Calculated properties

| Crystal | Case | Theory | Remark | Transition level above valence band of amorphous ZrO2 (+2/0) [eV] |
|---|---|---|---|---|
| O vacancy in the vicinity of the a-Al2O3/a-ZrO2 interface | distance from interface 1 into the amorphous Al2O3: 0.9 Å | hybrid DFT (HSE06) | one site in one model; includes a wider rearrangement of the stack; a lower structure may be missing; this method missed its lab check | 4.11 |